Simulation summary

At the PBEsol level, cobalt at the rhodium position (Co_Rh) (site 1 of 3) in Rh4LaSr2Sb3 (space group C222) (1 in every 12 substituted) shows a unit-cell parameter a of 6.417 Å, a length of lattice vector b of 6.427 Å, a unit-cell edge length c of 10.93 Å, a doped-site bond distance d_avg, averaged over the 4 nearest neighbours of 2.555 Å and a volume change per atom of -0.458 %.
At the LDA level, a (110) slab of Au5Ta (space group P4/mmm) (4.1 Å thick film) shows a workfunction of 5.02 eV.
At the PET-OMat-S (machine-learned potential) level, copper at the titanium position (Cu_Ti) in titanium disulphide (TiS2) (space group P-3m1) (1 in every 9 substituted) (remark: doubtful: it includes the strain energy of another functional's geometry) shows an energy of substitution of 5.17 eV.
At the PBEsol level, a neutral missing nitrogen atom (v_N) (next to 3 Nb and 3 Ta) in NbTa2ZrN4 (space group P-6m2) (32-site supercell, all Δμ = 0 relative to the elemental phases) shows a defect formation energy of 3.17 eV.
According to MACE-MPA-0 (machine-learned potential), CoMn2 (space group I41/amd) (remark: not the ground state) has an incompressibility of 136 GPa.
According to r2SCAN, a neutral Al vacancy (next to 8 Al and 1 Fe) in LaFeAl11 (space group P-1) (26-atom cell) has a density of states within about 0.4 eV of the Fermi energy of 0.434 states/eV per atom.
At the MACE-MPA-0 (machine-learned potential) level, a neutral Mg interstitial in MgAg5Zn (space group P4/mmm) (28-atom cell, from the pure elements) shows a defect formation energy of -0.87 eV.
According to r2SCAN, a (110) slab of BeSr3N2O (space group P4/mmm) (7.9 Å thick film) has a surface energy of 0.63 J m⁻².
At the r2SCAN+SOC level, Sc3Se2S (space group Immm) shows an E_f of -1.93 eV per atom.
At the r2SCAN level, a (100) slab of Y5CS5 (space group C2/m) (5.7 Å thick film) shows a density of states within about 0.2 eV of the Fermi energy of 0.289 states/eV per atom.
At the r2SCAN+rVV10 level, tungsten at the scandium position (W_Sc) in Pt9Sc2Y (space group P4/mmm) (1 in every 4 substituted) shows an energy of substitution of 3.06 eV.
According to WC, a (110) slab of InCuRhZr (space group F-43m) (9.1 Å thick film) has a density of states within about 0.2 eV of the Fermi energy of 0.717 states/eV per atom.
At the PET-OMat-S (machine-learned potential) level, Ti3CrRu4 (space group P4/mmm) (remark: without LO-TO splitting) shows an ω_max(Γ) of 349 cm⁻¹.
According to PBEsol, Rb3KCl8 (space group P1) has an energy of mixing ΔE_mix (reference states: KCl2 and RbCl2, both in space group C2/m) of 2.295 meV atom⁻¹.
According to r2SCAN, a neutral missing antimony atom (v_Sb) (site 3 of 4) in Al3In3P2Sb4 (space group P1) (24-site supercell, all Δμ = 0 relative to the elemental phases) has a defect formation energy of 2.35 eV.
According to rVV10, a (111) film of TiRh3 (about 13 Å thick, with Ir for the outermost Rh) has a density of states within about 0.2 eV of the Fermi energy of 1.022 states/eV per atom.